When a 2D sheet of hafnium titanium sulfide Hf2TiS6 [C2/m] (2L) is calculated with HSE, the theoretical bandgap energy is 1.4 eV.
We ran PET-MAD-S 1.6 (machine-learned potential) on InAl2PAs2 [I-4m2] and found that its single-crystal elastic constant C44 is 48.71 GPa, its Poisson's ratio from the Hill-averaged bulk and shear moduli is 0.265, its Vickers hardness H_V from an empirical formula is 5.619 GPa, its longitudinal wave velocity of the polycrystalline aggregate is 5.349 km s⁻¹, its transverse wave speed c_T in a polycrystalline solid is 3.024 km s⁻¹ and its θ_D^el is 348.2 K.
When the (11-20) surface of tungsten chromium phosphide WCr2P3 [P-6m2] (4.7 Å thick layer) is calculated with MACE-MPA-0 (machine-learned potential), the surface energy is 2.1 J m⁻².
We ran GGA-PBE on the Mn-Fe-Ni compound MnFeNi2 [I-4m2] and found that its lattice parameter along the a axis is 3.553 Å, its cell parameter along the c axis is 7.487 Å, its density is 8.019 g/cm³, its average distance from each atom to its closest neighbor is 2.512 Å and its minimum interatomic distance is 2.512 Å.
We ran vdW-DF on a neutral Sb vacancy (site 1 of 2) in Ga3SbAs2 [P3m1] (48-atom supercell) and found that its theoretical energy gap between occupied and unoccupied states is 0.000 eV.
In experiments on bulk HfO2 (monoclinic, P21/c), the band gap is 5.8 eV. We ran HSE06@PBE on the monoclinic HfO2 (010) surface (5.2 Å thick layer) and found that its theoretical bandgap energy is 3.5 eV.
We ran GGA-PBE on L12 CuPd3 and found that its ΔE_mix vs. Fm-3m Pd and Fm-3m Cu is -73.15 meV per atom, its Poisson's ratio from the Hill-averaged bulk and shear moduli is 0.359, its longitudinal wave velocity of the polycrystalline aggregate is 4.571 km s⁻¹, its transverse wave speed c_T in a polycrystalline solid is 2.146 km s⁻¹ and its θ_D^el is 294.6 K.
We ran SevenNet-l3i5 (machine-learned potential) on a neutral C vacancy in Sn3SiC4 [P-43m] (32-atom supercell, referenced to the pure elements) and found that its defect formation energy is 0.0 eV.
As measured, BN (h-BN, P63/mmc) has a band gap of 5.9 eV (approximate). When BN [Fmm2] is calculated with GGA-PBE, the theoretical bandgap energy is 3.4 eV.
We ran PBE+D3 on a neutral Al-on-N antisite in wurtzite AlN (36-atom supercell, Al-rich conditions) (remark: doubtful: it includes the strain energy of another functional's geometry) and found that its defect formation energy is 8.4 eV.
We ran SCAN on Sc2AlInN4 [Cmmm] (remark: doubtful) and found that its conduction-band effective mass is 0.34 m_e.
When a neutral O self-interstitial in SnGeO4 [Cmmm] (24-atom supercell) is calculated with HSE, the theoretical maximum bandgap in the neighbourhood of the Fermi energy is 2.647 eV and the theoretical energy gap between occupied and unoccupied states is 2.647 eV.
When the (11-20) surface of zinc mercury telluride ZnHgTe2 [R3m] (6.8 Å thick layer) is calculated with r²SCAN+rVV10, the theoretical minimum vertical band gap is 1.391 eV.
When the Pb5Se4Te (100) surface [C2/m] (6.3 Å thick layer) is calculated with optB86b-vdW, the CBM depth below vacuum is 4.2 eV.
We ran GGA-PBE on the FeSi-type RhSi (001) surface (4.7 Å thick layer) and found that its E_vac − E_F is 4.5 eV.
We ran rigid-ion Morse (force field) on Ba2SnTiO6 [P4/mmm] and found that its G_VRH is 90.28 GPa, its E_Hill is 227.6 GPa, its single-crystal elastic constant C11 is 296.7 GPa, its single-crystal elastic constant C12 is 68.20 GPa, its single-crystal elastic constant C13 is 112.5 GPa and its single-crystal elastic constant C33 is 245.9 GPa.
We ran MACE-MPA-0 (machine-learned potential) on beta-Ge3N4 [P6_3/m] and found that its average volume per atom is 13 Å³/atom.
We ran GGA-PBE on a sheet of VSnSe3S and found that its spin polarisation in the vicinity of the Fermi level is 36.92 % and its largest single-site spin moment (m_max) is 0.732 Bohr magnetons.
When a neutral Ga vacancy (site 1 of 4) in gallium aluminum nitride Ga2AlN3 [P3m1] (48-atom supercell, referenced to the pure elements) is calculated with GGA-PBEsol (remark: doubtful), the defect formation energy is 7.5 eV.
When the cotunnite-type CaH2 (010) surface (8.8 Å thick layer) is calculated with GGA-PBEsol, the surface energy is 0.8 J m⁻².
When Nb at the Mo position in cubic MoO3 (site fraction 1/8) is calculated with GGA-PBEsol (remark: doubtful), the average DOS within approximately ±0.4 eV of the Fermi level is 0.231 states/eV per atom.
When the MoPt2-type VNi2 (001) surface (7.4 Å thick layer) is calculated with r²SCAN, the E_vac − E_F is 5.0 eV.
We ran PET-MAD-S 1.6+D3(BJ) (machine-learned potential) on Ge2Hf3SiN8 [Pm] (remark: doubtful: the cell and its end members may not have kept one structure) and found that its enthalpy of mixing ΔH_mix from the P21/m end members GeSi2N4 and GeHf2N4 is 83.22 meV per atom.
When the (010) surface of hafnium zirconium oxide HfZrO4 [Pc] (15.1 Å thick layer) is calculated with SevenNet-l3i5+D3(BJ) (machine-learned potential), the surface energy is 2.0 J m⁻².